DFT results

Compound & Space group & Case & Method & Remark & Effective mass of electrons [m_e] \\
\hline
C$_{4}$H$_{4}$Cl$_{2}$ & P$\bar{1}$ & - & r2SCAN+D3(BJ) & - & 1.24 \\
SiSe2 & Ibam & +1.5% uniaxial strain along [100] & rev-vdW-DF2 & doubtful: it relaxed to a cell whose proportions differ from the given one's by over 8% & 0.58 \\
Rb5AgO2Te & P4/mmm & - & r2SCAN meta-GGA & - & 0.60 \\
Cd2 Mg1 Se4 Zn1 & P1 & - & SCAN & - & 0.13 \\
Bi1 Li1 O6 Sc2 & R3 & -0.75% biaxial strain in the (0001) plane & AM05 & doubtful & 1.38 \\
Zn2Cd2SSeTe2 & Amm2 & -2.4% biaxial strain in the (001) plane & DFT (PBEsol) & - & 0.07 \\
Be1 Cd5 S5 Te1 & P3m1 & - & HSE06 hybrid DFT & - & 0.17 \\
Bi1 Ca2 O6 Sc1 & Fm$\bar{3}$m & - & DFT (PBEsol) & doubtful & 0.51 \\
zirconium orthogermanate & I4$_{1}$/amd & - & HSE06 hybrid DFT & - & 0.61 \\
9R-barium metasilicate & - & -0.75% biaxial strain in the (0001) plane & HSE06 hybrid DFT & - & 0.41 \\
Na2AgTlF6 & R3 & -3% biaxial strain in the (11-20) plane, other dimensions held & DFT (PBEsol) & - & 0.56 \\
Ag1 O7 S2 Ta1 & Cmcm & +1.6% biaxial strain in the (100) plane & r2SCAN+D3(BJ) & doubtful & 2.21 \\
B2AsN & P-4m2 & - & GFN1-xTB (tight binding) & - & 0.76 \\
carbon diselenide & R$\bar{3}$m & - & r2SCAN+D3(BJ) & - & 1.39 \\
Cd1 Pb1 Se2 & Pmmn & - & DFT-LDA & doubtful: the gap is so narrow that the bands may be inverted & 0.25 \\
Al6Te2Se3S & P3m1 & - & HSE06+D3(BJ) & - & 0.39 \\